With LAK + Landauer transport, we obtain for the Σ3 (221̄)/(001)[11̄0] asymmetric tilt grain boundary in fcc Rh (remark: the same calculation in r2SCAN missed its lab check) a specific resistance of 0.326 fΩ m², a mean electron reflection probability (incident from the (22-1) grain) of 41.7 %, a mean electron reflection probability (incident from the (001) grain) of 44.8 % and a Landauer conductance per area of 1.327 ×10¹⁵ S/m².
Calculations on the Mo(110)/2 ML Ti(0001)/Mo(110) (bcc/hcp/bcc) stack (listed from the bottom up, matched at 15:14:15 surface cells, strained by up to 0.9%, close-packed rows parallel) with r2SCAN + Landauer transport (remark: this method missed its lab check on sharp joins of pure metals; an idealized interface; a layer is distorted or partly rebuilt) yield a specific resistance of 1.55 fΩ m², a mean electron reflection probability of 64.0 % and a Landauer conductance per area of 0.4138 ×10¹⁵ S/m².
Calculations on hcp Ru(101̄0) / 3.5 O atoms nm⁻² / hcp Ru(101̄0) (listed from the bottom up, close-packed rows parallel) with r2SCAN + Landauer transport (remark: this method missed its lab check on sharp joins of pure metals; an idealized interface) yield a specific resistance of 0.358 fΩ m², a mean electron reflection probability of 33.6 % and a Landauer conductance per area of 0.9387 ×10¹⁵ S/m².
Calculations on the Σ53 (6-41)[11-2] symmetric tilt grain boundary in fcc Cu with LAK + Landauer transport (remark: the same calculation in r2SCAN missed its lab check; may depend on the cell's size) yield a specific resistance of 0.0994 fΩ m², a mean electron reflection probability of 10.3 % and a Landauer conductance per area of 1.038 ×10¹⁵ S/m².
With LAK + Landauer transport, we obtain for the Σ83 (735)[11-2] symmetric tilt grain boundary in fluorite NiSi2 (remark: the same calculation in r2SCAN missed its lab check on pure metals' clean boundaries) a specific resistance of 3.09 fΩ m², a mean electron reflection probability of 62.4 % and a Landauer conductance per area of 0.2023 ×10¹⁵ S/m².
With PBEsol + Landauer transport, we obtain for the Σ17 (223)[1-10] symmetric tilt grain boundary in rock-salt TiC (remark: the same calculation in r2SCAN missed its lab check on pure metals' clean boundaries; a lower structure may exist) a specific resistance of 11.9 fΩ m², a mean electron reflection probability of 79.6 % and a Landauer conductance per area of 0.06701 ×10¹⁵ S/m².
Calculations on the Σ29 (520)[001] symmetric tilt grain boundary in bcc Mo with LAK + Landauer transport (remark: the same calculation in r2SCAN missed its lab check) yield a specific resistance of 1.09 fΩ m², a mean electron reflection probability of 56.3 % and a Landauer conductance per area of 0.5152 ×10¹⁵ S/m².
With r2SCAN + Landauer transport, we obtain for the bcc Mo(110) / Nb-terminated A15 Nb3Al(001) junction (listed from the bottom up, matched at 12:3 surface cells, strained by up to 2.6%, close-packed rows parallel) (remark: this method missed its lab check on sharp joins of pure metals; an idealized interface) a specific resistance of 1.69 fΩ m², a mean electron reflection probability (incident from the lower Mo) of 69.4 %, a mean electron reflection probability (incident from the upper Nb3Al) of 54.4 % and a Landauer conductance per area of 0.3653 ×10¹⁵ S/m².
Calculations on the bcc W(110) / 7 Cl atoms per nm² / fcc Cu(111) junction (listed from the bottom up, matched at 14:18 surface cells, strained by up to 1.3%, each crystal's close-packed rows turned from the last one's by 6°) with PBEsol + Landauer transport (remark: the same calculation in r2SCAN missed its lab check on sharp joins of pure metals; an idealized interface) yield a specific resistance of 2.64 fΩ m², a mean electron reflection probability (incident from the lower W) of 69.0 %, a mean electron reflection probability (incident from the upper Cu) of 75.5 % and a Landauer conductance per area of 0.2737 ×10¹⁵ S/m².
With r2SCAN + Landauer transport, we obtain for the fcc Ir(111) – a-Ta₃SiN₂ – fcc Ir(111) junction, a-Ta₃SiN₂ melt-quenched and about 10 Å thick (mean of 3 small samples, listed from the bottom up, close-packed rows parallel, the two leads aligned) (remark: this method missed its lab check on sharp joins of pure metals; a learned potential made the glass) a specific resistance of 4.14 fΩ m².
With LAK + Landauer transport, we obtain for CsCl-type NiAl(110) / 6.9 F atoms nm⁻² / CsCl-type NiAl(110) (listed from the bottom up, close-packed rows parallel) (remark: the same calculation in r2SCAN missed its lab check on sharp joins of pure metals; an idealized interface; a lower structure may exist) a specific resistance of 1.14 fΩ m², a mean electron reflection probability of 53.9 % and a Landauer conductance per area of 0.4724 ×10¹⁵ S/m².
Calculations on the Al-terminated θ-CuAl2(110) / 8.2 Si atoms per nm² / Al2-terminated θ-CuAl2(110) junction (listed from the bottom up, close-packed rows parallel) with PBEsol + Landauer transport (remark: the same calculation in r2SCAN missed its lab check on sharp joins of pure metals; an idealized interface) yield a specific resistance of 0.679 fΩ m², a mean electron reflection probability of 38.5 % and a Landauer conductance per area of 0.5674 ×10¹⁵ S/m².
With r2SCAN + Landauer transport, we obtain for the fcc Cu(111) / ThSi2-type LaSi2(100) junction (listed from the bottom up, matched at 22:2 surface cells, strained by up to 2.5%, each crystal's close-packed rows turned from the last one's by 12°) (remark: this method missed its lab check on sharp joins of pure metals; an idealized interface) a specific resistance of 1.47 fΩ m², a mean electron reflection probability (incident from the lower Cu) of 69.4 %, a mean electron reflection probability (incident from the upper LaSi2) of 31.4 % and a Landauer conductance per area of 0.3420 ×10¹⁵ S/m².
With r2SCAN + Landauer transport, we obtain for the Σ51 (117)[1-10] symmetric tilt grain boundary in fcc Ir (remark: this method missed its lab check) a specific resistance of 0.604 fΩ m², a mean electron reflection probability of 55.2 % and a Landauer conductance per area of 0.9133 ×10¹⁵ S/m².
Calculations on the antiphase boundary on (0 0 1) with displacement vector 1/2[1 0 0] in fluorite AuAl2 with LAK + Landauer transport (remark: the same calculation in r2SCAN missed its lab check on pure metals' clean boundaries) yield a specific resistance of 0.607 fΩ m², a mean electron reflection probability of 30.8 % and a Landauer conductance per area of 0.5078 ×10¹⁵ S/m².
With PBEsol + Landauer transport, we obtain for the MnP-type NiSi(010) / about 10 Å of melt-quenched TaN / MnP-type NiSi(010) junction (the lowest in energy of 3 small samples, listed from the bottom up, close-packed rows parallel) (remark: the same calculation in r2SCAN missed its lab check on sharp joins of pure metals; a learned potential made the glass) a specific resistance of 5.12 fΩ m², a mean electron reflection probability of 74.7 % and a Landauer conductance per area of 0.1459 ×10¹⁵ S/m².
With PBEsol + Landauer transport, we obtain for the Σ83 (735)[11-2] symmetric tilt grain boundary in bcc W (remark: the same calculation in r2SCAN missed its lab check) a specific resistance of 1.23 fΩ m², a mean electron reflection probability of 53.0 % and a Landauer conductance per area of 0.4301 ×10¹⁵ S/m².
With PBEsol + Landauer transport, we obtain for the Σ75 (3 4̄ 0)/(2 1̄1 10) asymmetric GB (52.2°) of CsCl-type RhAl with Al occupying Rh sites (lowest arrangement found, 3.01 antisite atoms per nm²) (remark: the same calculation in r2SCAN missed its lab check on pure metals' clean boundaries; may not be converged) a specific resistance of 4.63 fΩ m², a mean electron reflection probability (incident from the (3 -4 0) grain) of 66.5 %, a mean electron reflection probability (incident from the (2 -11 10) grain) of 66.4 % and a Landauer conductance per area of 0.1435 ×10¹⁵ S/m².
Calculations on the hcp Ru(0001) / 3 atomic planes of N-terminated rock-salt TiN(111) / fcc Rh(111) junction (listed from the bottom up, matched at 9:7:9 surface cells, strained by up to 1.4%, each crystal's close-packed rows turned from the last one's by 19° then 19°) with PBEsol + Landauer transport (remark: the same calculation in r2SCAN missed its lab check on sharp joins of pure metals; an idealized interface) yield a specific resistance of 2.59 fΩ m², a mean electron reflection probability (incident from the lower Ru) of 81.2 %, a mean electron reflection probability (incident from the upper Rh) of 85.3 % and a Landauer conductance per area of 0.3217 ×10¹⁵ S/m².
With PBEsol + Landauer transport, we obtain for the (116)[11̄0] symmetric tilt GB in C11b-structure WSi₂ (remark: the same calculation in r2SCAN missed its lab check on pure metals' clean boundaries; sensitive to the cell, as the crystal has few channels) a specific resistance of 3.65 fΩ m², a mean electron reflection probability of 37.9 % and a Landauer conductance per area of 0.1038 ×10¹⁵ S/m².
Calculations on the asymmetric Σ9 [11̄0] (111)//(1̄1̄5) tilt boundary in face-centered cubic silver with PBEsol + Landauer transport (remark: the same calculation in r2SCAN missed its lab check) yield a specific resistance of 0.131 fΩ m², a mean electron reflection probability (incident from the (111) grain) of 10.0 %, a mean electron reflection probability (incident from the (-1-15) grain) of 10.3 % and a Landauer conductance per area of 0.7758 ×10¹⁵ S/m².
With PBEsol+SOC + Landauer transport, we obtain for the Σ21 (541)[-111] symmetric tilt grain boundary in bcc Ta (remark: the same calculation in r2SCAN missed its lab check) a specific resistance of 0.557 fΩ m², a mean electron reflection probability of 49.4 % and a Landauer conductance per area of 0.8874 ×10¹⁵ S/m².
With PBEsol + Landauer transport, we obtain for the bcc W(110) / MnP-type PtSi(010) junction (listed from the bottom up, matched at 14:3 surface cells, strained by up to 1.8%, each crystal's close-packed rows turned from the last one's by 6°) (remark: the same calculation in r2SCAN missed its lab check on sharp joins of pure metals; an idealized interface; a lower structure may exist) a specific resistance of 2.88 fΩ m², a mean electron reflection probability (incident from the lower W) of 75.7 %, a mean electron reflection probability (incident from the upper PtSi) of 49.3 % and a Landauer conductance per area of 0.2171 ×10¹⁵ S/m².
With LAK + Landauer transport, we obtain for the fcc Rh(111) / 6 atomic planes of Ta-terminated anti-CdI2-type Ta2N(0001) / fcc Rh(111) junction (listed from the bottom up, matched at 4:3:4 surface cells, strained by up to 0.6%, each crystal's close-packed rows turned from the last one's by 30° then 30°, the two leads aligned) (remark: the same calculation in r2SCAN missed its lab check on sharp joins of pure metals; an idealized interface) a specific resistance of 1.33 fΩ m², a mean electron reflection probability of 74.8 % and a Landauer conductance per area of 0.5615 ×10¹⁵ S/m².
With r2SCAN + Landauer transport, we obtain for the MnP-type NiSi(010) / 7 F atoms per nm² / MnP-type NiSi(010) junction (listed from the bottom up, close-packed rows parallel) (remark: this method missed its lab check on sharp joins of pure metals; an idealized interface; a lower structure may exist) a specific resistance of 2.27 fΩ m², a mean electron reflection probability of 55.8 % and a Landauer conductance per area of 0.2462 ×10¹⁵ S/m².
Calculations on the symmetric [001] tilt boundary Σ5(210) in fcc Al with PBEsol + Landauer transport (remark: the same calculation in r2SCAN missed its lab check) yield a specific resistance of 0.385 fΩ m², a mean electron reflection probability of 36.6 % and a Landauer conductance per area of 0.9493 ×10¹⁵ S/m².
Calculations on 7 atomic layers of N-terminated rocksalt TiN(111) between MnP-type PtSi(010) leads (listed from the bottom up, matched at 3:13:3 surface cells, strained by up to 2.8%, each crystal's close-packed rows turned from the last one's by 1° then 1°) with PBEsol + Landauer transport (remark: the same calculation in r2SCAN missed its lab check on sharp joins of pure metals; an idealized interface; a lower structure may exist) yield a specific resistance of 6.44 fΩ m², a mean electron reflection probability of 73.5 % and a Landauer conductance per area of 0.1142 ×10¹⁵ S/m².
Calculations on the Σ9 (114)[1-10] symmetric tilt grain boundary in fcc Au with PBEsol+SOC + Landauer transport (remark: the same calculation in r2SCAN missed its lab check; a lower structure may exist; may depend on the cell's size) yield a specific resistance of 0.172 fΩ m², a mean electron reflection probability of 13.1 % and a Landauer conductance per area of 0.7632 ×10¹⁵ S/m².
With r2SCAN + Landauer transport, we obtain for the fcc Cu(111) – a-TaN – fcc Cu(111) junction, a-TaN melt-quenched and about 15 Å thick (the lowest in energy of 3 small samples, listed from the bottom up, close-packed rows parallel, the two leads aligned) (remark: this method missed its lab check on sharp joins of pure metals; a learned potential made the glass) a specific resistance of 6.39 fΩ m², a mean electron reflection probability of 87.7 % and a Landauer conductance per area of 0.1373 ×10¹⁵ S/m².
With LAK + Landauer transport, we obtain for the hcp Os(0001) / bcc Mo(110) junction (listed from the bottom up, matched at 15:14 surface cells, strained by up to 0.7%, each crystal's close-packed rows turned from the last one's by 11°) (remark: the same calculation in r2SCAN missed its lab check; an idealized interface) a specific resistance of 0.992 fΩ m², a mean electron reflection probability (incident from the lower Os) of 60.4 %, a mean electron reflection probability (incident from the upper Mo) of 50.3 % and a Landauer conductance per area of 0.5580 ×10¹⁵ S/m².
Calculations on the fcc Ir(111) / C40 NbSi2(0001) junction (listed from the bottom up, matched at 3:1 surface cells, strained by up to 0.9%, close-packed rows parallel) with PBEsol+SOC + Landauer transport (remark: the same calculation in r2SCAN missed its lab check on sharp joins of pure metals; an idealized interface) yield a specific resistance of 2.27 fΩ m², a mean electron reflection probability (incident from the lower Ir) of 85.8 %, a mean electron reflection probability (incident from the upper NbSi2) of 29.4 % and a Landauer conductance per area of 0.2534 ×10¹⁵ S/m².
Calculations on the Σ5 (001) twist grain boundary in CsCl-type RuAl with PBEsol + Landauer transport (remark: the same calculation in r2SCAN missed its lab check on pure metals' clean boundaries; a lower structure may exist) yield a specific resistance of 2.35 fΩ m², a mean electron reflection probability of 75.0 % and a Landauer conductance per area of 0.3190 ×10¹⁵ S/m².